{"compound": "silanol-terminated SiO2 (α-cristobalite, (101) face) with 4.9 single ≡Si–OH sites per nm²", "system": "surface O atom (bonded to Si, and to Hf of the adsorbate; 0.4 Å below the adsorbate-free surface's top heavy atom) beside the adsorbed product of the step O-H* + HfCp(NMe2)3 → O-Hf(NMe2)3* + CpH, surface coverage 0.61 nm⁻²", "method": "r2SCAN+rVV10", "remark": "the product may have lower forms", "bond distance R(O–Si) [Å]": 1.59, "O–Hf(ads) bond length [Å]": 1.98}